Computed values

Compound & System & Method & Shortest Zn–Cu interatomic distance [angstrom] & Zinc solute charge by Bader partitioning [e] & Additional expansion perpendicular to the boundary plane vs. the clean boundary [angstrom] \\
\hline
Zn at the Σ5 (310)[001] symmetric tilt grain boundary in fcc Cu & dopant on Cu site, 1.24 dopant atoms/nm² & r²SCAN & 2.58 & 0.35 & 0.02 \\